First-principles data

At the PBEsol level, As2 S1 Se3 Sr1 (P1, no. 1) (remark: doubtful) shows a static dielectric constant κ of 22.4. According to HSE06, Al2 In2 N1 P3 (Pmm2, no. 25) (+1.5% uniaxial deformation along [010]) has a V/N of 20.0 A^3/atom. At the PBEsol level, Hg1 Mg1 Se2 (P-4m2, no. 115) ((001) in-plane biaxial strain of +2.4%) shows a V/N of 27.7 A^3/atom. According to r²SCAN, CuAu-ordered CuAlS<sub>2</sub> has a computed E<sub>gap</sub> of 1.96 eV. Experiment gives CuAlS2 (chalcopyrite) a band gap of 3.5 eV (approximate). According to HSE06, Bi1 La1 Ni1 (F-43m, no. 216) ([001], [110] shear strain component = +1.2%) has a computed E<sub>gap</sub> of 0.53 eV. According to HSE06, Ba1 Ca1 Ga2 Zn2 (P-3m1, no. 164) (remark: without LO-TO splitting) has an ω<sub>max</sub>(Γ) of 213 cm⁻¹. At the PBEsol level, N2 Si1 (Pa-3, no. 205) ((001) in-plane biaxial strain of -1.2%) shows an E<sub>strained</sub> − E<sub>unstrained</sub> of 5.704 meV atom⁻¹ and a mean in-plane stress (negative in compression) of -10.72 GPa. At the MACE-MPA-0 (machine-learned potential) level, As1 Mg1 P1 Sn1 (R3m, no. 160) shows a VRH shear modulus G of 13.77 GPa, an isotropic Young's modulus in the Voigt–Reuss–Hill (VRH) scheme of 37.63 GPa, a stiffness matrix element C11 of 83.52 GPa, a stiffness matrix element C12 of 46.96 GPa, a stiffness matrix element C13 of 25.95 GPa and a stiffness matrix element C33 of 67.25 GPa. At the PBEsol level, Mg2 O3 V1 (C2/m, no. 12) shows a K<sub>0</sub> of 167 GPa. According to HISS, Cd1 Ga1 Li1 Zn2 (I-4m2, no. 119) (remark: doubtful: it relaxed to a cell whose proportions differ from the given one's by over 8%; without LO-TO splitting) has an ω<sub>max</sub>(Γ) of 222 cm⁻¹. According to PBEsol, Mg1 N2 Th1 (Pmmn, no. 59) has a K<sub>0</sub> of 104 GPa. According to BEEF-vdW, Cu1 Nb1 Ru2 W2 (P4mm, no. 99) (lattice parameters set to Ta<sub>2</sub>NbRu<sub>2</sub>Cu values) has a computed E<sub>gap</sub> of 0.00 eV. According to PBEsol, CoSb2-type IrN<sub>2</sub> (-0.75% uniaxial deformation along [100]) has a wavenumber of the lowest-lying optical phonon at the Brillouin zone centre (negative if imaginary) of 177.5 cm⁻¹. According to PBEsol, Cu2 Si1 Sr1 (P6<sub>3</sub>/mmc, no. 194) (lattice parameters set to CaCu<sub>2</sub>Si values) has a bulk resistivity at room temperature of 12.7 μΩ cm. At the PBEsol level, chalcopyrite AgAlS<sub>2</sub> (+1% uniaxial deformation along [001]) shows a wavenumber of the lowest-lying optical phonon at the Brillouin zone centre (negative if imaginary) of 35.90 cm⁻¹, an average high-frequency dielectric constant of 6.146, a long-wavelength refractive index n<sub>∞</sub> averaged over polarisation directions of 2.479 and a linear birefringence (e-ray index minus o-ray index) of -0.058. When unstrained AgAlS2 (chalcopyrite, I-42d) is measured, the refractive index is 2.3. At the PBEsol level, In1 Mg4 Pd2 Sr1 (Immm, no. 71) shows a mean density of states in a window of roughly ±0.4 eV centred on E<sub>F</sub> of 0.488 states/eV per atom and a highest Gamma-point phonon wavenumber of the calculated cell of 281.4 cm⁻¹. At the GW (G₀W₀@PBE) level, half-Heusler ZrPdGe (F-43m, no. 216) shows a computed minimum direct band gap of 1.796 eV. According to LDA, Ag1 Al2 Li1 S4 (I-4, no. 82) has a V/N of 19.5 A^3/atom. At the PBEsol level, Ti2 W3 (R-3m, no. 166) ((0001) in-plane biaxial strain of +3%) shows a mean density of states in a window of roughly ±0.2 eV centred on E<sub>F</sub> of 1.184 states/eV per atom, an E<sub>strained</sub> − E<sub>unstrained</sub> of 28.11 meV atom⁻¹ and a mean in-plane stress (negative in compression) of 9.141 GPa. At the SevenNet-l3i5 (machine-learned potential) level, Hg1 Nb1 Rh2 (I4/mmm, no. 139) (remark: doubtful: it relaxed to a cell whose proportions differ from the given one's by over 8%) shows a K<sub>0</sub> of 189 GPa. According to PBEsol, RuB (P63/mmc) has a wavenumber of the lowest-lying optical phonon at the Brillouin zone centre (negative if imaginary) of 205.6 cm⁻¹. According to r²SCAN, Ge2 Mo1 Si2 Ti1 (Amm2, no. 38) (+1% uniaxial deformation along [001]) has a V/N of 14.6 A^3/atom. At the r²SCAN level, Fe1 O3 Sr2 (Immm, no. 71) shows a highest spin moment of any atom of 3.473 μB. In the lab, Fe1 O3 Sr2 (phase not stated) shows an ordered moment of 3.1 μB (for Fe). According to AM05, Pd4 Se1 (P-42<sub>1</sub>c, no. 114) (+1.2% uniaxial deformation along [001]) has a mean density of states in a window of roughly ±0.2 eV centred on E<sub>F</sub> of 0.456 states/eV per atom, an E<sub>strained</sub> − E<sub>unstrained</sub> of 0.602 meV atom⁻¹ and an axial stress under uniaxial loading (tensile positive) of 1.003 GPa.